Computed values

Formula & Symmetry & Method & Average Bader volume per Ba atom [Å^3] & Average Bader volume per Rh atom [Å^3] & Average Bader volume per Si atom [Å^3] \\
\hline
Ba3Rh4Si16 & I4/mmm & r2SCAN & 23.4 & 20.7 & 17.1 \\